Computed values

[hybrid DFT (HSE06)] As₄Ru (P2₁/c): computed band gap = 0.71 eV
[rev-vdW-DF2] SnSi2S (Cm), at 1.5 GPa: computed band gap = 0.00 eV